Computed values

compound & symmetry & system & theory & average volume per atom [Å³ per atom] \\
\hline
Ru$_2$AgCu$_5$ & P3m1, no. 156 & +1.5% uniaxial strain along [0001] & DFT (PBEsol) & 12.8 \\